Calculated properties

LiSH (Cc, No. 9) by DFT (r2SCAN) => net magnetic moment 0.00 μB per atom